scalar-relativistic Hartree-Fock gives a free pair of neutral arsenic and iodine atoms (lowest electronic state found, relative to the separated-atom limit) (remark: not checked against measurements) a pair interaction energy at an interatomic distance of 1.3 Å of 63.36 eV, a pair interaction energy at an interatomic distance of 1.4 Å of 43.21 eV, a pair interaction energy at an interatomic distance of 1.5 Å of 29.16 eV, a pair interaction energy at an interatomic distance of 1.6 Å of 19.31 eV, a pair interaction energy at an interatomic distance of 1.8 Å of 7.711 eV and a pair interaction energy at an interatomic distance of 2 Å of 2.303 eV.

scalar-relativistic LDA gives a free pair of neutral gallium and tungsten atoms (lowest electronic state found, relative to the separated-atom limit) (remark: not checked against measurements) a pair interaction energy at an interatomic distance of 0.35 Å of 7977.5 eV, a pair interaction energy at an interatomic distance of 0.4 Å of 5389.4 eV, a pair interaction energy at an interatomic distance of 0.45 Å of 3774.6 eV, a pair interaction energy at an interatomic distance of 0.5 Å of 2711.3 eV, a pair interaction energy at an interatomic distance of 0.6 Å of 1437.2 eV and a pair interaction energy at an interatomic distance of 0.7 Å of 781.6 eV.

scalar-relativistic MP2 gives an isolated pair of neutral Be atoms (lowest electronic state found, relative to the separate atoms) (remark: not checked against measurements) a pair interaction energy at an interatomic distance of 2 Å of 0.190 eV and a pair interaction energy at an interatomic distance of 2.2 Å of 0.047 eV.

scalar-relativistic PBE0 predicts that an isolated pair of neutral Al and Zn atoms (lowest electronic state found, relative to the separate atoms) (remark: not checked against measurements) has a pair interaction energy at an interatomic distance of 1.1 Å of 39.09 eV, a pair interaction energy at an interatomic distance of 1.2 Å of 26.41 eV, a pair interaction energy at an interatomic distance of 1.3 Å of 18.27 eV, a pair interaction energy at an interatomic distance of 1.4 Å of 12.81 eV, a pair interaction energy at an interatomic distance of 1.5 Å of 9.035 eV and a pair interaction energy at an interatomic distance of 1.6 Å of 6.287 eV.

scalar-relativistic r2SCAN gives a free pair of neutral helium and titanium atoms (lowest electronic state found, relative to the separated-atom limit) (remark: not checked against measurements; r2SCAN's free Ti atom has a configuration that isn't the lowest in CCSD(T)) a pair interaction energy at an interatomic distance of 1.6 Å of 0.853 eV, a pair interaction energy at an interatomic distance of 1.8 Å of 0.365 eV, a pair interaction energy at an interatomic distance of 2 Å of 0.193 eV, a pair interaction energy at an interatomic distance of 2.2 Å of 0.126 eV and a pair interaction energy at an interatomic distance of 2.4 Å of 0.091 eV.

scalar-relativistic MP2 predicts that an isolated pair of neutral Li and Hg atoms (lowest electronic state found, relative to the separate atoms) (remark: not checked against measurements) has a pair interaction energy at an interatomic distance of 2.2 Å of 0.523 eV, a pair interaction energy at an interatomic distance of 2.4 Å of 0.206 eV and a pair interaction energy at an interatomic distance of 2.6 Å of 0.055 eV.

scalar-relativistic r2SCAN gives a free pair of neutral manganese and krypton atoms (lowest electronic state found, relative to the separated-atom limit) (remark: not checked against measurements) a pair interaction energy at an interatomic distance of 3.25 Å of 0.128 eV, a pair interaction energy at an interatomic distance of 3.5 Å of 0.067 eV and a pair interaction energy at an interatomic distance of 3.75 Å of 0.030 eV.

scalar-relativistic MP2 predicts that a free pair of neutral potassium and bromine atoms (lowest electronic state found, relative to the separated-atom limit) (remark: not checked against measurements) has a pair interaction energy at an interatomic distance of 0.4 Å of 2393.8 eV, a pair interaction energy at an interatomic distance of 0.45 Å of 1730.6 eV, a pair interaction energy at an interatomic distance of 0.5 Å of 1248.9 eV, a pair interaction energy at an interatomic distance of 0.6 Å of 704.8 eV, a pair interaction energy at an interatomic distance of 0.7 Å of 436.8 eV and a pair interaction energy at an interatomic distance of 0.8 Å of 286.4 eV.

scalar-relativistic MP2 predicts that a free pair of neutral scandium and rhenium atoms (lowest electronic state found, relative to the separated-atom limit) (remark: not checked against measurements; lacks spin-orbit coupling, which matters here; less sure, as one determinant describes the pair poorly; far from CCSD(T), as second order isn't enough) has a pair interaction energy at an interatomic distance of 1.8 Å of -1.607 eV.

scalar-relativistic ωB97M-V gives a free pair of neutral rhodium and rhenium atoms (lowest electronic state found, relative to the separated-atom limit) (remark: not checked against measurements) a pair interaction energy at an interatomic distance of 0.4 Å of 7624.1 eV, a pair interaction energy at an interatomic distance of 0.45 Å of 5281.3 eV, a pair interaction energy at an interatomic distance of 0.5 Å of 3728.2 eV, a pair interaction energy at an interatomic distance of 0.6 Å of 2004.6 eV, a pair interaction energy at an interatomic distance of 0.7 Å of 1145.7 eV and a pair interaction energy at an interatomic distance of 0.8 Å of 665.9 eV.

scalar-relativistic ωB97M-V gives an isolated pair of neutral Ge and Br atoms (lowest electronic state found, relative to the separate atoms) (remark: not checked against measurements) a pair interaction energy at an interatomic distance of 1.2 Å of 53.03 eV, a pair interaction energy at an interatomic distance of 1.3 Å of 34.02 eV, a pair interaction energy at an interatomic distance of 1.4 Å of 21.16 eV, a pair interaction energy at an interatomic distance of 1.5 Å of 12.45 eV, a pair interaction energy at an interatomic distance of 1.6 Å of 6.593 eV and a pair interaction energy at an interatomic distance of 1.8 Å of 0.121 eV.

scalar-relativistic LDA gives a free pair of neutral sodium and xenon atoms (lowest electronic state found, relative to the separated-atom limit) (remark: not checked against measurements) a pair interaction energy at an interatomic distance of 1.2 Å of 49.49 eV, a pair interaction energy at an interatomic distance of 1.3 Å of 35.53 eV, a pair interaction energy at an interatomic distance of 1.4 Å of 25.91 eV, a pair interaction energy at an interatomic distance of 1.5 Å of 18.96 eV, a pair interaction energy at an interatomic distance of 1.6 Å of 13.82 eV and a pair interaction energy at an interatomic distance of 1.8 Å of 7.187 eV.